the reaction HCHO* → HCO* + H* on Ru(10-11)
functional: harmonic transition-state theory on RPBE//rev-vdW-DF2
log10 k_fwd (s⁻¹) at 200 °C: 12.5
log10 k_fwd (s⁻¹) at 300 °C: 12.6
log10 k_fwd (s⁻¹) at 400 °C: 12.7
base-10 logarithm of the per-site reverse rate constant in s⁻¹ at 300 °C and unit coverages: 7.6
log10 of the probability of reaction per surface impingement from the gas at 300 °C: 0.0

dissociation of adsorbed CH3CH2CH3 into adsorbed CH3CH2CH2 and H on Mo(110)
functional: harmonic transition-state theory on rev-vdW-DF2
remark: this method missed its lab check on barriers
log10 k_fwd (s⁻¹) at 200 °C: 5.6
log10 k_fwd (s⁻¹) at 300 °C: 6.6
log10 k_fwd (s⁻¹) at 400 °C: 7.4
base-10 logarithm of the per-site reverse rate constant in s⁻¹ at 300 °C and unit coverages: 0.4
log10 of the probability of reaction per surface impingement from the gas at 300 °C: -5.4